Calculated properties

CuIr3Zn4 [Cmcm] | SCAN+rVV10 (remark: doubtful: it includes the strain energy of another functional's geometry) | energy per atom referenced to the I4/mmm atomic arrangement -11.66 meV per atom